r2SCAN run on Ti2Pd9Au in P4/mmm finished: absolute value of eQV_zz/h at the gold nucleus = 73.9 MHz, highest pure quadrupole resonance frequency of gold = 36.9 MHz
r²SCAN + SOC run on cubic FeCoAlSi in F-43m, No. 216 finished: magnetic anisotropy constant K = 0.18 MJ/m³, E_MAE = 0.047 meV per magnetic atom
r2SCAN run on Hf2IrPd in Cmcm finished: electric field gradient (EFG) Vzz at iridium nuclei = -21.3 ×10²¹ V/m², ηQ(Ir) = 0.18, absolute value of eQV_zz/h at the iridium nucleus = 420 MHz, highest pure quadrupole resonance frequency of iridium = 211 MHz
r2SCAN run on AuAsP2O8 in C2/m finished: electric field gradient (EFG) Vzz at gold nuclei = -27.6 ×10²¹ V/m², ηQ(Au) = 0.10, absolute value of eQV_zz/h at the gold nucleus = 364 MHz, highest pure quadrupole resonance frequency of gold = 183 MHz
r2SCAN run on orthorhombic SrLaZn3 in Cmcm, No. 63 finished: formation energy from the elements = -0.26 eV per atom
r²SCAN with HSE06 band edges run on CdSiP2 in I-42d, Cd vacancy, in the growth that favours it most finished: formation energy with the Fermi level at midgap = 1.67 eV
r²SCAN+U shifted to the HSE06 gap run on triclinic Ca2CoRuO6 in P-1, No. 2 finished: theoretical absorption onset energy minus bandgap = 0.12 eV, direct optical absorption onset E_onset at 10 μm⁻¹ = 2.46 eV, absorption coefficient at 589 nm from direct transitions = 0.00 per μm, photovoltaic efficiency limit of a 0.5 μm film from direct optical transitions = 15.0 %
r²SCAN+rVV10 run on rhombohedral Rb3Ce3USe8 in R-3m, No. 166 finished: electron occupation of the 4p subshell per rubidium atom = 6.0, occupied Rb 4p band center relative to the valence band maximum = -11.61 eV, electron occupation of the 5d subshell per cerium atom = 1.7, electron occupation of the 4f subshell per cerium atom = 1.2, occupied Ce 4f band center relative to the valence band maximum = -0.25 eV, electron occupation of the 6d subshell per uranium atom = 2.3
r²SCAN+U+rVV10 run on CrH2Br6 in C2/c finished: electron occupation of the 3d subshell per chromium atom = 4.6, occupied Cr 3d band center relative to the valence band maximum = -2.11 eV, electron occupation of the 1s subshell per hydrogen atom = 0.5, occupied H 1s band center relative to the valence band maximum = -4.80 eV, electron occupation of the 4p subshell per bromine atom = 5.2, occupied Br 4p band center relative to the valence band maximum = -1.75 eV
r2SCAN run on hexagonal TiCrGaC in P-6m2, No. 187 finished: Curie temperature = 358 K, energy span of the magnon dispersion = 401 meV
r²SCAN with HSE06 band edges run on orthorhombic SrSnO3 in Pnma, Sb on Sn's site, in the growth that favours it most (remark: further charges may be stable) finished: formation energy with the Fermi level at midgap = -1.08 eV
r²SCAN + SOC run on TaFe2Al5 in I4/mmm finished: magnetic anisotropy constant K = 0.12 MJ/m³, E_MAE = 0.043 meV per magnetic atom
r2SCAN run on triclinic Tl3Fe2Cl8 in P-1, No. 2 finished: ΘCW = -11 K
r2SCAN run on orthorhombic Cu2AuZn5 in Fmmm, No. 69 finished: electric field gradient (EFG) Vzz at gold nuclei = -2.55 ×10²¹ V/m², ηQ(Au) = 0.55
r2SCAN run on CrB-type zirconium cobalt finished: ΘCW = 1.2 K, energy span of the magnon dispersion = 681 meV, spin-wave velocity along the fastest direction = 140 km s⁻¹
r2SCAN run on La12Co6Au in Im-3, 197Au Mössbauer spectrum finished: Au quadrupole splitting = -0.12 mm/s, electric field gradient (EFG) Vzz at gold nuclei = -1.01 ×10²¹ V/m², ηQ(Au) = 0.75
r2SCAN run on tetragonal Pt2VGa in P4/mmm, No. 123 finished: electric field gradient (EFG) Vzz at platinum nuclei = 6.61 ×10²¹ V/m², ηQ(Pt) = 0.00
HSE06 + SOC run on Ba2ZrTiS6 in R-3m finished: undoped conductivity σ along lattice vector a divided by scattering time τ at 300 K = 4e-06 ×10¹⁸ per Ω m s, σc/τ (undoped, 300 K) = 3.8e-06 ×10¹⁸ per Ω m s
r2SCAN run on monoclinic InAl3N4 in Cm, No. 8 (remark: signs depend on the cell's orientation) finished: ionic Pockels coefficient r13 = 0.90 pm/V, ionic Pockels coefficient r51 = 0.83 pm/V, ionic Pockels coefficient r11 = 0.58 pm/V, ionic Pockels coefficient r21 = -0.74 pm/V, ionic Pockels coefficient r53 = 0.32 pm/V, ionic Pockels coefficient r33 = -0.48 pm/V
r²SCAN+U shifted to the HSE06 gap run on Sr2VWO6 in C2/m finished: n(589 nm, E ⊥ ab) = 1.85, refractive index nb at 589 nm = 2.96, refractive index along the a axis at 589 nm = 3.37
r2SCAN run on ZnAu2F8 in P4/mcc finished: electric field gradient (EFG) Vzz at gold nuclei = -23.8 ×10²¹ V/m², ηQ(Au) = 0.15
HSE06 + SOC run on tetragonal Sr4CaTe5 in I4/mmm, No. 139 finished: undoped conductivity σ divided by scattering time τ at 900 K = 1.6e-05 ×10¹⁸ per Ω m s
r2SCAN run on tetragonal YZrSb in I4/mmm, No. 139 finished: average yttrium spin moment with its induced spin polarisation included = 0.24 μ_B, average zirconium spin moment with its induced spin polarisation included = 0.12 μ_B
r²SCAN + SOC run on monoclinic Cr2NiRh6 in C2/m, No. 12 finished: orbital moment μL of Cr for spins parallel to [−0.87 0 1] = 0.008 μ_B, orbital moment μL of Ni for spins parallel to [−0.87 0 1] = 0.067 μ_B, orbital moment μL of Cr with magnetisation parallel to [101] = 0.014 μ_B, orbital moment μL of Ni with magnetisation parallel to [101] = 0.059 μ_B